- monoclinic gold(III) phosphate [C2/c], free holes: HSE06+SOC thermopower at 900 K for a doping level of 1e+18 cm⁻³ 834 μV/K, thermopower at 900 K for a doping level of 1e+19 cm⁻³ 636 μV/K, thermopower at 900 K for a doping level of 1e+20 cm⁻³ 437 μV/K, thermopower at 900 K for a doping level of 1e+21 cm⁻³ 236 μV/K
- hexagonal ScGaO₃ [P6₃cm], electron carriers: r²SCAN+SOC thermopower at 900 K for a doping level of 1e+18 cm⁻³ -534 μV/K, thermopower at 900 K for a doping level of 1e+19 cm⁻³ -338 μV/K, thermopower at 900 K for a doping level of 1e+20 cm⁻³ -159 μV/K
- orthorhombic Ca₅Te₄S [Immm], electron carriers: r²SCAN+SOC thermopower at 900 K for a doping level of 1e+18 cm⁻³ -632 μV/K, thermopower at 900 K for a doping level of 1e+19 cm⁻³ -434 μV/K, thermopower at 900 K for a doping level of 1e+20 cm⁻³ -242 μV/K, thermopower at 900 K for a doping level of 1e+21 cm⁻³ -88 μV/K
- tetragonal Y₂Cu₂O₂SeS [P4mm], electron carriers: r²SCAN+SOC thermopower at 900 K for a doping level of 1e+18 cm⁻³ -530 μV/K, thermopower at 900 K for a doping level of 1e+19 cm⁻³ -335 μV/K, thermopower at 900 K for a doping level of 1e+20 cm⁻³ -165 μV/K, thermopower at 900 K for a doping level of 1e+21 cm⁻³ -102 μV/K
- monoclinic thallous oxalate [P2₁/c], free holes: r²SCAN+SOC thermopower at 900 K for a doping level of 1e+18 cm⁻³ 795 μV/K, thermopower at 900 K for a doping level of 1e+19 cm⁻³ 596 μV/K, thermopower at 900 K for a doping level of 1e+20 cm⁻³ 398 μV/K, thermopower at 900 K for a doping level of 1e+21 cm⁻³ 201 μV/K
- triclinic Bi₃NbO₇ [P1̄], electron carriers: r²SCAN+SOC thermopower at 900 K for a doping level of 1e+18 cm⁻³ -754 μV/K, thermopower at 900 K for a doping level of 1e+19 cm⁻³ -555 μV/K, thermopower at 900 K for a doping level of 1e+20 cm⁻³ -356 μV/K, thermopower at 900 K for a doping level of 1e+21 cm⁻³ -154 μV/K
- rhombohedral silver orthotellurate [R3̄], electron carriers: r²SCAN+SOC (remark: The undoped crystal's own electrons and holes change the coefficient by 10 μV/K or more up to 10¹⁹ per cm³ at 600 K and up to 10¹⁹ at 900 K, and the second set's often at heavier doping and lower temperature too. Those values hang on the gap, and on giving electrons and holes the same relaxation time. r2SCAN usually makes a gap too narrow. HSE06 gives these bands a gap of 1.20 eV) thermopower at 900 K for a doping level of 1e+18 cm⁻³ -160 μV/K, thermopower at 900 K for a doping level of 1e+19 cm⁻³ -184 μV/K, thermopower at 900 K for a doping level of 1e+20 cm⁻³ -176 μV/K
- rock salt dysprosium monophosphide, electron carriers: HSE06 thermopower at 900 K for a doping level of 1e+18 cm⁻³ -13 μV/K, thermopower at 900 K for a doping level of 1e+19 cm⁻³ -14 μV/K, thermopower at 900 K for a doping level of 1e+20 cm⁻³ -18 μV/K, thermopower at 900 K for a doping level of 1e+21 cm⁻³ -41 μV/K
- monoclinic Cu₂CdSiSeS₃ [Cm], electron carriers: r²SCAN+SOC thermopower at 900 K for a doping level of 1e+18 cm⁻³ -438 μV/K, thermopower at 900 K for a doping level of 1e+19 cm⁻³ -248 μV/K, thermopower at 900 K for a doping level of 1e+20 cm⁻³ -104 μV/K
- trigonal praseodymium oxyselenide [P3̄m1], free holes: HSE06 thermopower at 900 K for a doping level of 1e+18 cm⁻³ 706 μV/K, thermopower at 900 K for a doping level of 1e+19 cm⁻³ 507 μV/K, thermopower at 900 K for a doping level of 1e+20 cm⁻³ 310 μV/K, thermopower at 900 K for a doping level of 1e+21 cm⁻³ 124 μV/K
- orthorhombic SrCaZnBi₂ [Cmc2₁], electron carriers: HSE06+SOC thermopower at 900 K for a doping level of 1e+18 cm⁻³ -24 μV/K, thermopower at 900 K for a doping level of 1e+19 cm⁻³ -34 μV/K, thermopower at 900 K for a doping level of 1e+20 cm⁻³ -94 μV/K, thermopower at 900 K for a doping level of 1e+21 cm⁻³ -51 μV/K
- monoclinic CuAuSe₄ [P2₁/m], electron carriers: r²SCAN+SOC (remark: The undoped crystal's own electrons and holes change the coefficient by 10 μV/K or more up to 10¹⁸ per cm³ at 300 K, up to 10¹⁹ at 600 K and up to 10²⁰ at 900 K, and the second set's often at heavier doping and lower temperature too. Those values hang on the gap, and on giving electrons and holes the same relaxation time. r2SCAN usually makes a gap too narrow. HSE06 gives these bands a gap of 0.52 eV) thermopower at 900 K for a doping level of 1e+18 cm⁻³ -44 μV/K, thermopower at 900 K for a doping level of 1e+19 cm⁻³ -68 μV/K, thermopower at 900 K for a doping level of 1e+20 cm⁻³ -149 μV/K, thermopower at 900 K for a doping level of 1e+21 cm⁻³ -81 μV/K